Simulation summary

Compound, Functional, Remark, Activation barrier relative to the adsorbed reactant [eV]
the reaction SiCl* → Cl* + Si* on Rh(100), optB88-vdW//rev-vdW-DF2, the same calculation in rev-vdW-DF2 missed its lab check, 0.76